| compound | symmetry | method | density of electronic states g(E) within roughly 0.4 eV on either side of the Fermi level [states/eV per atom] |
|---|---|---|---|
| CoPt3Si8 | Pm-3m | MS-B86bl | 0.175 |
| Mg3La3Sc3CdIn2 | No. 44 | r2SCAN+SOC | 0.803 |